First-principles data

glassy WO3, reaction W-O + H2 → W-H + H-O of one molecule with one W-O bond, at one 1.83 Å bond picked as typical, with the attacked W bonded to 6 O, and the leaving O to 2 W at an angle of 112° to the bond, at the transition state by r2SCAN+rVV10 (remark: a learned potential made the glass; its cells are open ones, with large voids; reducing the cations instead may be far more favourable; the attacked bond doesn't fully break) -> Bader charge of the attacked W 2.89 e, Bader charge of the leaving O -1.15 e, Bader charge of the molecule's attacking H -0.28 e, Bader charge of the transferred H 0.43 e